Computed values

Pt4La3Si4 (Immm) by r²SCAN => shortest Si–Si bond length 2.42 Å, minimum Pt–Si interatomic distance 2.43 Å, minimum La–Si interatomic distance 3.20 Å, minimum La–Pt interatomic distance 3.23 Å